Q: What does r2SCAN+D3(BJ) give for IBr₃ [P-1] (remark: without LO-TO splitting)?
A: The highest zone-center phonon frequency is 226 cm-1.

Task: estimate the HSE06 hybrid DFT result for Al₂Co₂Ge [P-3m1].
Answer: formation energy -0.2 eV/atom